Computed values

- Co (#225), defect pair of manganese and off-center fluorine, each replacing one cobalt atom,, 108-site supercell, 2.94 Å apart, on lattice sites 2.48 Å apart, sharing no host neighbours, F beside 4 Co: r²SCAN μ(Mn) 3.57 Bohr magnetons, μ(F) 0.09 Bohr magnetons
- ZrC (#225), vacancy-mediated migration of Mn, on C's site, paired with a vacancy of C: optB86b-vdW on r2SCAN geometries transition-state manganese magnetic moment 1.81 Bohr magnetons
- Os (P63/mmc), Mn on Os's site at the I2 stacking fault on (0001): r²SCAN m_Mn at the fault-plane nearest site 3.17 Bohr magnetons, m_Mn away from the fault (bulk-like site) 2.77 Bohr magnetons